Calculated properties

| formula | system | method | remark | result |
|---|---|---|---|---|
| the first intermediate in the aqueous cleavage of the Si-Sb bond of SiH2(OH)-SbH2 (a cluster model of antimony-doped silicon) by F⁻ | 3 further explicit waters, etchant at 1 mol/L, associative path; at this point: adduct | B3LYP-D4/C-PCM | - | distance between the central Si and the leaving Sb 3.150 Å; new Si–F bond length 1.683 Å; ∠(new bond, bond to LG) 172 degrees |
| the second intermediate in the aqueous cleavage of the Si-Sb bond of SiH2(OH)-SbH2 (a cluster model of antimony-doped silicon) by HF | 3 further explicit waters, etchant at 1 mol/L, associative path; at this point: with the bond broken and a new group on the center | B3LYP-D4/C-PCM | - | distance between the central Si and the leaving Sb 4.427 Å; new Si–F bond length 1.635 Å; ∠(new bond, bond to LG) 90 degrees |
| first transition state in the aqueous cleavage of the Si-Sb bond of SiH2(OH)-SbH2 (a cluster model of antimony-doped silicon) by HF2⁻ | 3 further explicit waters, etchant at 1 mol/L, associative path; at this point: Si-F forms | B3LYP-D4/C-PCM | the vibrations don't confirm a saddle | distance between the central Si and the leaving Sb 2.600 Å; imaginary-mode frequency ν$_{i}$ (magnitude) 17 1/cm; silicon–fluorine separation along the forming bond 2.416 Å; angle of the bond being formed to the leaving-group bond 78 degrees |
| third transition state in the aqueous cleavage of the Si-Sb bond of SiH2(OH)-SbH2 (a cluster model of antimony-doped silicon) by OH⁻ | 3 further explicit waters, etchant at 1 mol/L, associative path; at this point: H transfer | B3LYP-D4/C-PCM | - | distance between the central Si and the leaving Sb 4.235 Å; imaginary-mode frequency ν$_{i}$ (magnitude) 1186 1/cm |